Computed values

| compound | symmetry | functional | calculated minimum direct energy gap [eV] | experimental value |
|---|---|---|---|---|
| CoMnSe$_2$ | Pc | HSE | 2.26 | - |
| HfN$_2$Zn | P6$_3$mc | HSE | 3.83 | - |
| CoCr$_2$Se$_4$ | C2/m | r²SCAN | 0.64 | - |
| RbScSe$_2$ | R-3m | GGA-PBE | 1.99 | - |
| ClF$_6$O$_2$Ru | P2/c | r²SCAN+rVV10 | 1.32 | - |
| γ-silver sulfide iodide | - | r²SCAN+rVV10 | 1.41 | Ag3SI (α, Im-3m): optical gap = 1.47 eV (298 K, quenched, photoacoustic spectroscopy) |
| Cl$_6$CoCs$_2$Li | Pnnm | HSE | 3.49 | - |
| NaAlO$_2$ (sodium metaaluminate) | I-42d | HSE | 6.07 | - |